Relaxed structures from a DFT study of a recoiling B atom in BN (F-43m); bonded to 4 N, 184-atom cell at 0 K, 11° from pointing at a bonded neighbour, on a line that passes 0.3 Å from the N atom 1.5 Å ahead

They can include metastable forms, forms that only their symmetry keeps from distorting, and reference structures, such as a clean host or a free molecule. Many lattices were held, and may come from another functional. Learned potentials proposed many of the starting structures, and made any amorphous part.

A supercell after a recoil (92 B and 92 N atoms), relaxed in r2SCAN:
184
Lattice="-9.0221 3.6089 5.4133 1.8044 1.8044 10.8266 0 10.8266 3.6089" pbc="T T T"
B -0.085 1.75 1.846
B -0.075 5.374 1.857
N -2.788 2.666 2.747
N -0.98 4.474 2.755
B -1.893 1.759 3.646
B -3.688 3.57 3.653
B -0.077 3.565 3.652
B -1.879 5.382 3.658
B -0.083 7.192 3.672
N -0.981 2.659 4.546
N -4.599 6.271 4.546
N -2.891 8.112 4.458
N -4.591 2.67 4.554
N -6.4 4.461 4.56
N -2.782 4.474 4.553
N -0.986 6.31 4.572
B -0.078 1.756 5.448
B -2.021 7.224 5.352
B -3.752 9.013 5.422
B -1.958 10.843 5.432
B -5.493 3.565 5.458
B -1.881 3.569 5.452
B -7.302 5.359 5.459
B -3.692 5.372 5.453
B -0.055 5.369 5.485
B -5.495 7.172 5.454
B 0.154 8.79 5.657
N -1.409 8.342 6.074
N -2.798 6.287 6.342
N -4.602 8.085 6.35
N -2.892 9.975 6.32
N -0.992 11.662 6.327
N -2.784 2.667 6.352
N 0.825 2.659 6.355
N -8.225 4.445 6.364
N -4.59 4.469 6.355
N -0.973 4.47 6.358
N -6.399 6.264 6.361
N -6.388 9.889 6.374
N -4.62 11.722 6.355
N -0.28 7.912 6.591
B -1.865 5.382 7.249
B -3.694 7.181 7.249
B -2.023 9.076 7.196
B -0.081 10.764 7.243
B -7.288 3.569 7.263
B -3.686 3.571 7.254
B -0.072 3.562 7.261
B -5.49 5.371 7.259
B -7.296 7.169 7.266
B -5.495 8.985 7.265
B -7.3 10.791 7.271
B -3.738 10.831 7.25
B -5.508 12.606 7.26
B 0.145 6.984 7.446
N -2.795 8.089 8.14
N -0.986 9.861 8.12
N -0.984 2.666 8.153
N 0.844 4.437 8.181
N -6.386 4.473 8.16
N -2.781 4.477 8.151
N -0.947 6.23 8.2
N -8.202 6.264 8.163
N -4.589 6.276 8.155
N -6.394 8.074 8.164
N -8.203 9.889 8.171
N -4.596 9.89 8.16
N -6.395 11.694 8.162
N -2.793 11.692 8.155
N 0.97 8.027 8.298
B -1.86 7.181 9.047
B -1.879 10.775 9.046
B -5.485 3.57 9.063
B -1.885 3.571 9.055
B -0.062 5.337 9.097
B -7.297 5.365 9.062
B -3.682 5.377 9.054
B -5.489 7.171 9.06
B -0.051 8.945 9.058
B -7.296 8.976 9.066
B -3.688 8.978 9.057
B -5.493 10.783 9.063
B -7.294 12.589 9.068
B -3.689 12.593 9.062
N -8.157 11.673 9.949
N 0.81 2.657 9.972
N -8.203 4.462 9.961
N -4.585 4.474 9.961
N -0.978 4.457 9.975
N -6.391 6.266 9.963
N -2.775 6.276 9.953
N 0.848 6.252 9.999
N -8.196 8.073 9.967
N -4.58 8.068 9.959
N -0.97 8.071 9.96
N -6.375 9.863 9.963
N -2.781 9.877 9.955
N 0.827 9.88 9.967
N -4.589 11.685 9.963
N -0.982 11.681 9.956
N -6.391 13.49 9.968
B -3.692 3.576 10.865
B -0.086 3.568 10.868
B -5.489 5.368 10.865
B -1.88 5.374 10.864
B -7.285 7.162 10.869
B -3.677 7.169 10.859
B -0.069 7.169 10.874
B -5.475 8.957 10.863
B -1.879 8.975 10.857
B -7.254 10.73 10.887
B -3.689 10.779 10.856
B -0.079 10.782 10.861
B -5.489 12.584 10.869
B -1.886 12.588 10.856
N -6.397 4.471 11.771
N -2.789 4.476 11.767
N 0.823 4.461 11.779
N -4.576 6.259 11.767
N -0.978 6.271 11.771
N -6.347 8.027 11.775
N -2.781 8.071 11.761
N 0.826 8.083 11.78
N -8.067 9.747 11.814
N -4.587 9.87 11.759
N -0.984 9.883 11.765
N -6.378 11.67 11.782
N -2.793 11.688 11.756
N 0.817 11.688 11.77
N -8.147 13.521 11.783
N -4.589 13.492 11.767
B -1.906 10.784 12.648
B -1.902 3.588 12.671
B -7.298 5.368 12.674
B -3.69 5.371 12.673
B -0.077 5.372 12.676
B -5.469 7.148 12.673
B -1.882 7.172 12.669
B -7.219 8.902 12.69
B -3.696 8.97 12.656
B -0.088 8.984 12.674
B -5.48 10.766 12.681
B -7.247 12.568 12.725
B -3.694 12.591 12.665
B -0.09 12.595 12.66
N -2.817 9.883 13.541
N -4.604 4.477 13.583
N -6.392 6.261 13.583
N -2.783 6.269 13.575
N -4.578 8.059 13.576
N -0.988 8.082 13.568
N -6.347 9.849 13.602
N 0.811 9.915 13.597
N -4.592 11.688 13.573
N -1.005 11.706 13.552
N -6.371 13.494 13.591
N -2.795 13.501 13.564
B -1.935 8.988 14.429
B -0.155 10.806 14.414
B -5.503 5.373 14.488
B -7.29 7.161 14.487
B -3.687 7.168 14.477
B -5.471 8.961 14.49
B -3.706 10.788 14.465
B -5.479 12.592 14.495
B -1.909 12.605 14.46
B 1.684 12.6 14.468
B -7.297 14.392 14.479
B -7.213 10.764 14.556
N -6.387 8.062 15.393
N -4.581 9.876 15.388
N -6.346 11.682 15.431
N -2.822 11.709 15.359
N -4.593 13.505 15.385
N -1.002 13.507 15.362
B -7.287 8.968 16.302
B -5.47 10.783 16.31
B -7.288 12.59 16.296
B -3.705 12.608 16.282
B -5.501 14.401 16.288
N -6.386 9.877 17.2
N -6.4 13.499 17.197
B -7.307 14.401 18.097
N -6.425 15.293 19.015
